crystal; symmetry; case; method; remark; result
HfWO4; Pc, No. 7; -; PBE; -; density of states within about 0.4 eV of the Fermi level 0.362 states/eV per atom
HfNBr; Pmmn; sheet, 1 layer; optB88-vdW; -; cleavage energy 0.33 J/m²
HgZnSSe; P3m1; (11-20) surface, 4.1 Å film; optB88-vdW; -; electron affinity 4.13 eV
HfSn2S5Se; P3m1, No. 156; Se-site P (P_{Se}), substituted fraction x = 1/4; r2SCAN+D3(BJ); doubtful: the moment doesn't fit the electron count, so bands are partly filled on this k-mesh; "net spin moment of the cell 0.778 μB; largest spin moment on one atom 0.240 μB"
ordered BiSbS1.5Te1.5; Cm, No. 8; -; HSE06@PBE; -; "calculated widest gap near the Fermi level 0.667 eV; calculated gap between filled and empty levels 0.667 eV"
(110) H4NBr surface; P-43m, No. 215; 8.4 Å thick film; TPSS; -; ionization potential 5.55 eV
MnGa4; Im-3m, No. 229; neutral missing Mn atom (v_{Mn}), supercell of 30 atoms; PBEsol; -; "mean outward shift of the defect site's first shell of neighbours -0.098 Å; largest shift of a host atom 0.129 Å"
(001) Pd3Ni surface; C2/c, No. 15; 4.4 Å thick film; LDA; -; "density of states within about 0.2 eV of the Fermi level 1.798 states/eV per atom; spin polarisation near the Fermi level -64.50 %; largest spin moment on one atom 0.966 μB"